- amorphous HfO2 film surface with an areal OH density of 6.7/nm², tricarbonyl(trimethylenemethane)ruthenium adsorbed on a full inhibitor layer of acetylacetone (enol) (bound by Hacac + OH* → C5H7O2* + H2O; 3.3 per nm²), supercell area 1.19 nm², p_gas = 10 Pa: transition-state theory on rev-vdW-DF2//r2SCAN+rVV10 (remark: not checked against measurements; one patch of a glass that a learned potential made; with estimated vibrations) log10(equilibrium coverage) of the molecularly adsorbed species at 250 °C, as a fraction of sites and with reactions neglected -10.0